DFT results

Calculations on a pair made of a N vacancy and a Si-on-N antisite defect in beta-silicon nitride (on the N site with 3 Si neighbours at a mean 1.73 Å and the N site with 3 Si neighbours at a mean 1.74 Å, net spin 0 μB at charge +2 and 1 μB at charge +1, in a metastable form at charge +2) with HSE06 yield a (2+/+) thermodynamic transition level above the valence band edge of 1.45 eV and a (2+/+) thermodynamic transition level below the conduction band edge of 4.32 eV.
With HSE06, we obtain for Ni-for-Se substitution in a freestanding monolayer of InSe (remark: the same atoms are lower as another defect; such values missed their lab check) a (+/0) thermodynamic transition level above the valence band edge of 0.74 eV, a (+/0) thermodynamic transition level below the conduction band edge of 1.53 eV, a vacuum-aligned ε(+1/0) of -5.70 eV, a (0/-) thermodynamic transition level above the valence band edge of 2.02 eV, a (0/-) thermodynamic transition level below the conduction band edge of 0.25 eV and a vacuum-aligned ε(0/-1) of -4.42 eV.
Calculations on interstitial H in ZrSiO4 [I41/amd] with DD-RSH-CAM (remark: a lower state may be missing; this method missed its lab check) yield a (+/-) thermodynamic transition level above the valence band edge of 5.85 eV and a (+/-) thermodynamic transition level below the conduction band edge of 2.13 eV.
Calculations on a pair made of N at an interstitial site and Si at the Hf position in m-hafnium oxide (in its lowest form at each charge) with HSE06 (remark: not checked against measurements) yield a (2+/+) thermodynamic transition level above the valence band edge of 2.35 eV, a pressure derivative of the (+2/+1) level position above the valence-band maximum of -6 meV/GPa and a rate of change with pressure of EC − ET for the (+2/+1) level of 6 meV/GPa.
Calculations on Ta at an interstitial site in boron carbide [No. 8] with r2SCAN with HSE06 band edges (remark: a lower state may be missing; spin-orbit coupling matters here, and is left out; less sure for a partly filled d or f shell; an unsure finite-size correction; the host's gap may be too narrow) yield a (3+/+) thermodynamic transition level above the valence band edge of 1.02 eV and a (3+/+) thermodynamic transition level below the conduction band edge of 2.78 eV.
With r2SCAN, we obtain for a pair made of O at the N position and Li at the Al position in wurtzite aluminum nitride [No. 186] (in its lowest form at each charge) (remark: the spin is unsure; not checked against measurements) a (+/0) thermodynamic transition level above the valence band edge of 0.14 eV, a pressure derivative of the (+1/0) level position above the valence-band maximum of -5 meV/GPa and a rate of change with pressure of EC − ET for the (+1/0) level of 47 meV/GPa.
With HSE06, we obtain for Ru at the Al position in alpha-alumina (net spin 3 μB at charge +2 and 2 μB at charge +1) a (2+/+) thermodynamic transition level above the valence band edge of 1.41 eV and a (2+/+) thermodynamic transition level below the conduction band edge of 6.70 eV.
With r2SCAN with HSE06 band edges, we obtain for Ta on B's site in cubic BAs [F-43m] (remark: spin-orbit coupling matters here, and is left out; less sure for a partly filled d or f shell) a (+/0) thermodynamic transition level above the valence band edge of 0.77 eV, a (+/0) thermodynamic transition level below the conduction band edge of 1.06 eV, a (0/-) thermodynamic transition level above the valence band edge of 1.27 eV and a (0/-) thermodynamic transition level below the conduction band edge of 0.55 eV.